When the gas-phase addition VOCl3 + BCl3 → V(BCl2O)Cl4 is calculated with PW6B95-D3(BJ)//ωB97X-D3(BJ) (remark: not checked against measurements), the Δ_rH(298 K) is 28.3 kJ mol⁻¹. We ran HSE06-D3(BJ)//r2SCAN+rVV10 on the reaction O-Pd(acac)* + N2H4 → O-Pd(NHNH2)* + Hacac (co-reactant's ligand exchange; following O-H* + Pd(acac)2 → O-Pd(acac)* + Hacac; the grafted Pd is bonded to one O and one OH of the surface) on α-cristobalite SiO2(101) surface with 4.9 single silanol groups/nm² (lateral cell size 1.63 nm²) (remark: r2SCAN+rVV10 missed its lab check on barriers; a barrierless path may exist; its electronic state is in doubt; the path ends above the lowest product, and the step's own rise may be far lower) and found that its overall activation energy (maximum energy increase from any state to any later state, including desorption) is 2.78 eV. When the reaction Co* + F* + SiCl4(g) → CoCl* + SiFCl3(g) at a top Co atom (originally bonded to 5 F) on CoF2(110) (1.25 nm² cell) is calculated with r2SCAN+rVV10 (remark: not checked against measurements), the reaction energy ΔE for taking up the ligand is -1.00 eV. We ran LAK with a full core hole on r2SCAN geometries on an O atom (neighbours In at 2.16 Å (which has 6 O), In at 2.16 Å (6 O), In at 2.18 Å (6 O), In at 2.19 Å (5 O); 3.65 Å from the defect) at an O vacancy (charge +2; the missing O was bonded to 2 In and 1 Ga; nearest metals Ga at 2.1 Å, In at 2.4 Å, In at 2.4 Å, Zn at 2.9 Å and In at 3.5 Å) in amorphous InGaZnO_x (In/Ga/Zn molar ratio 10/1/1) (broadening of 1 eV, energy axis shifted so the ZnO peak matches experiment) (remark: such values missed their lab check; a learned potential made the glass) and found that its O K-edge onset energy (σ = 0.25 Mb) is 531.74 eV, its absorption-weighted mean photon energy ⟨E⟩ at the O K edge from 528 to 548 eV is 538.33 eV, its energy position of peak 1 of 2 in the O K-edge X-ray absorption near-edge structure is 533.6 eV and its O K-edge absorption peak energy (2nd of 2 peaks) is 537.1 eV. When a Ti substitutional on Hf paired with an O vacancy defect (Ti_Hf–Vac_O) in hafnium(IV) oxide (Pca2_1, orthorhombic) (charge -2, spin 1, on the O site with 4 Hf at a mean 2.18 Å, about C1 symmetry, nucleus: Hf with 6 O at 2.06 to 2.22 Å, 3.21 Å from the atom with the most spin) is calculated with DD-PBE0 on HSE06 geometries (remark: the electron may be partly the host's own), the site spin magnetisation (Voronoi-cell integration) is 0.028 electrons. When a Zr substitutional on Mg (Zr_Mg) in CdMg3Te4 (P-43m, cubic) (ordered structure, atoms exchanged with the bulk elements) is calculated with HSE06 (remark: a hybrid suits this metal reservoir poorly; not checked against measurements), the energy of defect formation with the Fermi level at the gap centre is 1.38 eV, the favored charge state for the Fermi level at the gap center is 1 e, the formation energy in the +2 charge state with the Fermi level at the valence band maximum is -1.05 eV, the formation energy in the +1 charge state with the Fermi level at the valence band maximum is 0.00 eV and the formation energy in the 0 charge state with the Fermi level at the valence band maximum is 1.94 eV. We ran PBEsol on HSE06 geometries on a Mg substitutional on Zr paired with a N substitutional on O (Mg_Zr–N_O) in m-zirconium(IV) oxide (charge +2, spin 1/2, on the O site with 3 Zr at a mean 2.09 Å, about C1 symmetry, nucleus: Mg with 4 O at 1.94 to 2.03 Å and 1 N at 2.03 Å, part of the defect, 2.03 Å from the atom with the most spin) and found that its ²⁵Mg quadrupolar coupling constant C_Q is 11.8 MHz and its site spin magnetisation (Voronoi-cell integration) is 0.023 electrons. We ran PBE0-D3(BJ) on r2SCAN+rVV10 geometries on one N2 molecule in non-crystalline CaMgSi2O6 (remark: not checked against measurements; a learned potential made the glass) and found that its insertion energy at the most favorable site (from the gas phase, negative when bound, median across 5 cells) is 0.60 eV.